Crystal & Case & Method & Remark & log10 of the Mo(110)/Si3N4 uptake rate ratio at 250 °C \\
\hline
bare Mo(110) versus amorphous Si3N4 with 4.3 NH2 and 4.3 NH per nm² & initial uptake of Mo(CO)6 after the inhibitor pivalic acid (100 Pa; a full layer wherever it stays), precursor at 10 Pa & transition-state theory on rev-vdW-DF2//r2SCAN+rVV10 (no better than guessing on published processes) & this method missed its lab check on sticking probabilities; first steps on ideal surfaces, not a film's selectivity; one patch of a glass that a learned potential made; the slab has a lower form; this approach missed its lab check on selectivity; uptake on Mo(110) is rough; uptake on Si3N4 is rough & -3.8 \\